Compound & System & Theory & Remark & Out-of-plane polar cation-anion offset in cation plane 13 [Å] & Out-of-plane polar cation-anion offset in cation plane 14 [Å] & Out-of-plane polar cation-anion offset in cation plane 15 [Å] & Out-of-plane polar cation-anion offset in cation plane 16 [Å] \\
\hline
shorted TiN/PbZr0.5Ti0.5O3/TiN ferroelectric capacitor (tetragonal P4mm film, all layers (001)-oriented) & 16 cation planes thick, ending in (Zr,Ti)O2 below and PbO above, ordered alloy, rock-salt TiN strained to fit the film, abrupt single-domain model, polarized away from the top interface, planes counted from the interface that the polarization points away from & r2SCAN+rVV10 & not checked against measurements; the electrode is strained by up to 5.5% & 0.43 & 0.28 & 0.39 & 0.10 \\